Task: estimate the HSE result for interstitial F in non-crystalline Ga-Zn oxide of metal ratio Ga:Zn = 5:1 (remark: a learned potential made the glass; not checked against measurements; a lower hop is often missed; one hop doesn't show how mobile it is).
Answer: standard deviation over sites of the lowest single-hop barrier (charge -1, F moves to another place) 0.34 eV

Q: What does r²SCAN give for an O vacancy with 2 N in place of 2 O beside it near the interface of HfO2 on Si(001) (0.3 Å into the amorphous HfO2 from interface 1, the upper (001) face of Si against HfO2) (remark: one site in one model; shallow levels aren't counted; the defect moves or rebonds away from this site; includes a wider rearrangement of the stack)?
A: The stable charge across the gap of Si is 0.00 e.

Task: estimate the r²SCAN result for an O atom (bonded to 3 In; 2.99 Å from the defect) at interstitial H (charge -1; as a hydroxyl; nearest metals In at 2.4 Å, Zn at 2.5 Å, Zn at 2.5 Å, In at 2.6 Å and Zn at 3.4 Å) in amorphous InZnO_x (In/Zn = 1/2) (remark: not checked against measurements; a learned potential made the glass; it may ionize in a larger cell; metals trap two of the electrons, and in HSE06 such forms are almost never as stable as charge +1; without the cell's charged background, about 0.2 eV higher per unit of positive charge; with the core hole its sign may differ).
Answer: initial-state O 1s binding-energy shift (relative to its element's mean in the defect-free film) -0.43 eV and initial-state O 1s binding-energy shift (relative to the same atom without the defect) 0.11 eV

Task: estimate the r2SCAN on HSE06 geometries result for the complex formed by a B substitutional on Si and a P substitutional on Si in sinoite (Si2N2O) (charge -1, spin 1/2, about C1 symmetry, nucleus: Si with 1 O at 1.63 Å and 3 N at 1.71 to 1.74 Å, 3.16 Å from the atom with the most spin) (remark: this charge is never the stable one; the isotropic part lacks core polarization).
Answer: isotropic ²⁹Si hyperfine coupling a -64.2 MHz and axial ²⁹Si hyperfine coupling b (A∥ = a + 2b) -3.65 MHz